Computed values

When the step in which adsorbed CHCHCCH and adsorbed O react to give adsorbed CHCCHC and adsorbed OH on Ru(10-15) is calculated with RPBE//rev-vdW-DF2, the activation energy relative to the separately adsorbed reactants is 1.32 eV.

We ran rev-vdW-DF2 on the step in which adsorbed MoOF$_4$ and adsorbed Al react to give adsorbed MoOF$_3$ and adsorbed AlF on Mo(110) (remark: this method missed its lab check) and found that its activation energy relative to the separately adsorbed reactants is 0.19 eV.

When the reaction Rh(cod)(Cp)* + O* → Rh(Cp)* + cyclo[CH(O)CH2CH2CHCHCH2CH2CH]* on Rh(111) (cod: 1,5-cyclooctadiene) is calculated with rev-vdW-DF2 (remark: this method missed its lab check; the path may rise further; only an estimate, as no saddle converged), the activation energy relative to the separately adsorbed reactants is 1.16 eV.

We ran optB88-vdW//rev-vdW-DF2 on the reaction cyclo[CH(O)CHCH2CHCHCH]* + O* → cyclo[CH(O)CHCHCHCHCH]* + OH* on Ir(111) (remark: the same calculation in rev-vdW-DF2 missed its lab check) and found that its activation energy relative to the separately adsorbed reactants is 1.59 eV.

When the Langmuir–Hinshelwood step WOF$_4$* + AlH$_3$* → AlH$_3$F* + WOF$_3$* on W(110) is calculated with r²SCAN+rVV10//rev-vdW-DF2 (remark: the same calculation in rev-vdW-DF2 missed its lab check), the activation energy relative to the separately adsorbed reactants is 0.39 eV.

When the reaction N2H4* + F* → NH2NH* + HF* on N-terminated ε-TaN(10-11) is calculated with rev-vdW-DF2 (remark: this method missed its lab check; a reactant or product has no intact minimum), the activation energy relative to the separately adsorbed reactants is 1.83 eV.

When the reaction RhH(PF$_3$)$_2$* + H* → Rh(PF$_3$)$_2$* + H$_2$* on the Al/Rh-terminated RhAl(110) surface is calculated with r²SCAN+rVV10//rev-vdW-DF2 (remark: the same calculation in rev-vdW-DF2 missed its lab check; a much lower path may exist; only an estimate, as no saddle converged), the activation energy relative to the separately adsorbed reactants is 1.75 eV.

We ran rev-vdW-DF2 on Al(N(CH$_3$)$_2$)3* + TiBr$_4$* → Al(N(CH$_3$)$_2$)3Br* + TiBr$_3$* on the Al-terminated γ-TiAl(110) surface (remark: this method missed its lab check; the program warned about an electronic state) and found that its activation energy relative to the separately adsorbed reactants is 0.95 eV.

When the reaction CHCHCCHC* + O* → CCHCCHC* + OH* on Ni(111) is calculated with optB88-vdW//rev-vdW-DF2 (remark: the same calculation in rev-vdW-DF2 missed its lab check), the activation energy relative to the separately adsorbed reactants is 1.61 eV.

When the AlH$_3$Br* + TaBr$_4$* → TaHBr$_4$* + AlH$_2$Br* step on the (110) surface of Al$_3$Ta with Al termination is calculated with optB88-vdW//rev-vdW-DF2 (remark: the same calculation in rev-vdW-DF2 missed its lab check), the activation energy relative to the separately adsorbed reactants is 0.96 eV.

When the reaction MoO2Br2* + SiI3* → MoO2Br* + SiBrI3* on Si-terminated tetragonal MoSi2(112) is calculated with optB88-vdW//rev-vdW-DF2 (remark: the same calculation in rev-vdW-DF2 missed its lab check; further bonds break past the saddle; the top lies below the separated reactants or products), the activation energy relative to the separately adsorbed reactants is 0.47 eV.